1. CuFeAlO4 (P21): r²SCAN+U and HSE06 (remark: signs depend on the cell's orientation) piezoelectric matrix element e34 (stress-charge form) 0.05 C m⁻², piezoelectric matrix element e36 (stress-charge form) 0.03 C m⁻²
2. BiGeF₇ (P2₁, No. 4): r²SCAN (remark: signs depend on the cell's orientation) piezoelectric matrix element e14 (stress-charge form) -0.04 C m⁻², piezoelectric matrix element e16 (stress-charge form) -0.31 C m⁻², piezoelectric matrix element e21 (stress-charge form) -0.26 C m⁻², piezoelectric matrix element e22 (stress-charge form) -0.39 C m⁻², piezoelectric matrix element e23 (stress-charge form) -0.09 C m⁻², piezoelectric matrix element e25 (stress-charge form) -0.18 C m⁻²
3. AgIn₂SbO₆ (R3, No. 146): r²SCAN (remark: signs depend on the cell's orientation) piezoelectric matrix element e11 (stress-charge form) -0.22 C m⁻², piezoelectric matrix element e14 (stress-charge form) 0.14 C m⁻², piezoelectric matrix element e15 (stress-charge form) 0.13 C m⁻², piezoelectric matrix element e22 (stress-charge form) 0.06 C m⁻², piezoelectric matrix element e31 (stress-charge form) -0.05 C m⁻², piezoelectric matrix element e33 (stress-charge form) -0.52 C m⁻²
4. BaAl₂GeS₆ (P1, No. 1): r²SCAN (remark: signs depend on the cell's orientation) piezoelectric matrix element e31 (stress-charge form) 0.09 C m⁻², piezoelectric matrix element e32 (stress-charge form) 0.01 C m⁻², piezoelectric matrix element e33 (stress-charge form) 0.42 C m⁻², piezoelectric matrix element e34 (stress-charge form) 0.21 C m⁻², piezoelectric matrix element e35 (stress-charge form) 0.03 C m⁻², piezoelectric matrix element e36 (stress-charge form) 0.16 C m⁻²
5. BiNb3(PO4)6 (R3): r²SCAN (remark: signs depend on the cell's orientation) piezoelectric matrix element e11 (stress-charge form) 0.01 C m⁻², piezoelectric matrix element e14 (stress-charge form) 0.05 C m⁻², piezoelectric matrix element e15 (stress-charge form) 0.07 C m⁻², piezoelectric matrix element e22 (stress-charge form) 0.13 C m⁻², piezoelectric matrix element e31 (stress-charge form) 0.24 C m⁻², piezoelectric matrix element e33 (stress-charge form) 0.07 C m⁻²
6. KB₂₁H₁₈ (C2, No. 5): r²SCAN (remark: signs depend on the cell's orientation) piezoelectric matrix element e14 (stress-charge form) -0.01 C m⁻², piezoelectric matrix element e16 (stress-charge form) -0.04 C m⁻², piezoelectric matrix element e21 (stress-charge form) -0.04 C m⁻², piezoelectric matrix element e22 (stress-charge form) -0.04 C m⁻², piezoelectric matrix element e23 (stress-charge form) -0.01 C m⁻², piezoelectric matrix element e25 (stress-charge form) 0.03 C m⁻²
7. tin diselenide (SnSe₂) (I4̄2d, No. 122): r²SCAN+rVV10 and r²SCAN (remark: signs depend on the cell's orientation) piezoelectric matrix element e14 (stress-charge form) 0.00 C m⁻², piezoelectric matrix element e36 (stress-charge form) 0.18 C m⁻²
8. ordered Hf₀.₅Zr₀.₅Se₀.₅S₂.₅ (Pm, No. 6): r²SCAN+rVV10 and r²SCAN (remark: signs depend on the cell's orientation) piezoelectric matrix element e11 (stress-charge form) 0.32 C m⁻², piezoelectric matrix element e12 (stress-charge form) 0.04 C m⁻², piezoelectric matrix element e13 (stress-charge form) 0.01 C m⁻², piezoelectric matrix element e15 (stress-charge form) 0.00 C m⁻², piezoelectric matrix element e24 (stress-charge form) 0.07 C m⁻², piezoelectric matrix element e26 (stress-charge form) -0.01 C m⁻²
9. YBiV₂O₈ (I4̄m2, No. 119): r²SCAN (remark: signs depend on the cell's orientation) piezoelectric matrix element e15 (stress-charge form) -0.14 C m⁻², piezoelectric matrix element e31 (stress-charge form) 0.52 C m⁻²
10. SrLaPSe (R3m, No. 160): r²SCAN+rVV10 and r²SCAN (remark: signs depend on the cell's orientation) piezoelectric matrix element e15 (stress-charge form) -0.21 C m⁻², piezoelectric matrix element e22 (stress-charge form) 0.13 C m⁻², piezoelectric matrix element e31 (stress-charge form) -0.04 C m⁻², piezoelectric matrix element e33 (stress-charge form) 0.04 C m⁻²
11. SrBi₄Si₃O₁₃ (P6₃, No. 173): r²SCAN (remark: signs depend on the cell's orientation) piezoelectric matrix element e14 (stress-charge form) 0.34 C m⁻², piezoelectric matrix element e15 (stress-charge form) 0.15 C m⁻², piezoelectric matrix element e31 (stress-charge form) 0.38 C m⁻², piezoelectric matrix element e33 (stress-charge form) 1.57 C m⁻²
12. ordered Ba₀.₇₅Sr₀.₂₅Si₂O₂N₂ (P1, No. 1): r²SCAN (remark: signs depend on the cell's orientation) piezoelectric matrix element e21 (stress-charge form) 0.02 C m⁻², piezoelectric matrix element e22 (stress-charge form) 0.12 C m⁻², piezoelectric matrix element e23 (stress-charge form) 0.01 C m⁻², piezoelectric matrix element e24 (stress-charge form) 0.08 C m⁻², piezoelectric matrix element e25 (stress-charge form) -0.06 C m⁻², piezoelectric matrix element e26 (stress-charge form) -0.03 C m⁻²